Calculated properties

Formula  Space group  Theory  Charge-current spin polarization Pj [%]
Ag2F6Y  #71  r2SCAN  -100